Within HSE06 ΔSCF on r2SCAN+rVV10 geometries, a Hf atom (in C8H14HfNO; bonded to O, N and 5 C, and to O of the surface) of the adsorbed product of the step O-Hf(C5H5)(NMe2)2* + MeOH → O-Hf(C5H5)(NMe2)(OMe)* + HNMe2 (earlier: HfCp(NMe2)3 binds at O-H and loses NMe2 as HNMe2) on (101)-oriented α-cristobalite SiO$_{2}$ with a single-silanol surface concentration of 4.9 × 10¹⁴ cm⁻² (at a coverage of 0.61/nm²) (remark: not checked against measurements; the product may have lower forms; less sure for a transition metal in a compound) is found to have a hafnium 4f7/2 binding energy minus that of hafnium bonded to 3 nitrogen and 5 carbon atoms in gaseous HfCp(NMe2)3 of 1.12 eV.